With r2SCAN+D3(BJ), we obtain for cubic ordered K0.5Li0.5TaO3 (Fm-3m) a conduction-band effective mass of 0.42 m0. Calculations on Zn5S2Se2Te (Imm2) with DFT (LDA) (remark: doubtful) yield an orientationally averaged effective hole mass (harmonic average) of 0.264 m0. Calculations on monoclinic MgPb2Se4Sn (Pm) with DFT-PBEsol (remark: without LO-TO splitting) yield a highest optical phonon frequency at Γ of 286 cm-1. Calculations on HfTaV (Imma) with DFT-r2SCAN yield a volume per atom of 18.0 Å³/atom. Calculations on tetragonal CaMgN4Si2 (I-4) with SevenNet-0 (machine-learned potential) yield a Voigt–Reuss–Hill shear modulus of 62.73 GPa, a VRH Young's modulus of 163.8 GPa, a stiffness matrix element C11 of 297.9 GPa, a stiffness matrix element C12 of 92.80 GPa, a stiffness matrix element C13 of 125.8 GPa and a stiffness matrix element C33 of 124.8 GPa. With SevenNet-0 (machine-learned potential), we obtain for trigonal Ag2Se2Sr (P-3m1) a ΔE_f of -0.89 eV atom⁻¹. With TM, we obtain for 211 MAX phase vanadium aluminum carbide ((11-20) in-plane biaxial strain of -1.5%) a volume per atom of 11.5 Å³/atom. With PBEsol on HSE06 bands + spin-orbit coupling, we obtain for hexagonal ordered LiBaP0.5As0.5 (P-6m2) a μ_n (directional avg., T = 300 K) of 61.78 cm² V⁻¹ s⁻¹, an electron mobility (⊥ c, 300 K) of 55.20 cm² V⁻¹ s⁻¹, a c-axis electron mobility at room temperature of 74.95 cm² V⁻¹ s⁻¹, a μ_p at room temperature (isotropic average) of 56.91 cm² V⁻¹ s⁻¹, a 300 K ab-plane hole mobility μ_h of 61.30 cm² V⁻¹ s⁻¹ and an out-of-plane (c-axis) hole mobility at room temperature of 48.13 cm² V⁻¹ s⁻¹. Calculations on rhombohedral C2HfV2 (R-3m) with DFT-PBEsol yield an incompressibility of 225 GPa. Calculations on tetragonal Ca2Pd (I4/mmm) with HISS yield a computed E_g of 0.00 eV. Calculations on A15 IrV3 (Pm-3n) (under uniaxial strain of -3% in the [001] direction) with DFT-HSE06 yield a density of states N(E) averaged over approximately E_F ± 0.2 eV of 0.344 states/eV per atom, a strain-induced change in total energy of 18.10 meV per atom and a uniaxial stress (+ tensile, − compressive) of -14.88 GPa. With DFT-HSE06, we obtain for Al7As5Sb2 (R3m) a volume per atom of 24.7 Å³/atom.